Compound, Space group, System, Theory, Remark, Result
MgMnIn4Se8, "R3m, #160", -, PBEsol, not the ground state, "near-Fermi-level density of states (DOS, window half-width ≈ 0.4 eV) 0.156 states/eV per atom; spin polarisation of the electronic states near the Fermi level 52.64 %; maximum site-projected spin moment 4.209 μB"
InGeO3, P-31m, "Al substituting for Ge, 1 in 6", r2SCAN, -, ΔE_sub -1.5 eV